Se (Pm-3m), S substituting for Se, 1 in 64
functional: PET-MAD-S 1.6 (machine-learned potential)
energy of substitution: 0.7 eV

distrontium cuprate (100) (Immm), 7.1 Å thin film
functional: PET-OMat-S (machine-learned potential)
γ_surf: 1.1 J/m2